Task: estimate the HSE06 result for V_N defect in the interface region of Si3N4 on Si(001) (within non-crystalline Si3N4, 0.3 Å from interface no. 1) (remark: one site in one model; shallow levels aren't counted; a nearby site is lower; a lower state of another sort isn't counted; the carrier is trapped on other atoms nearby; the defect moves or rebonds away from this site).
Answer: stable charge state q for EF = EV (Si) 1 e and stable charge state at the Si CBM -1 e

Q: What does HSE06 give for interstitial hydrogen near the interface between SiO2 and Si(111) (within amorphous SiO2, 0.1 Å off interface 1, attached to 2 Si in charge state q = +1, to 1 Si in charge state q = -1) (remark: one site in one model; shallow levels aren't counted; its rebonding leaves an atom further out short of a bond)?
A: The stable charge state q for EF = EV (Si) is 1 e and the stable charge state at the Si CBM is -1 e.